Simulation summary

r2SCAN+rVV10 run on CsTl3Br4 (R-3m, #166) finished: net magnetic moment μ = 0.00 μB/atom
an optimally tuned hybrid (PBE-based) run on BaAg2GeS4 (I-42m, #121) finished: tuned fraction of short-range exact exchange = 28.3 %, second central moment of the Wannier function used in the tuning procedure = 2.41 Å²
DFT-PBE run on sodium manganese(III) oxide (P2_1/c, #14) finished: ρ_calc = 3.90 g/cm^3, energy relative to the most stable decomposition products = 32 meV atom⁻¹, atomization energy per atom = 4.50 eV atom⁻¹ [experiment: NaMnO2 (β, Pmmn): density = 4.2 g/cm³]
DFT (r2SCAN) run on Pd2HgSn3 (R3m, #160) finished: atomic volume = 22.3 Å³/atom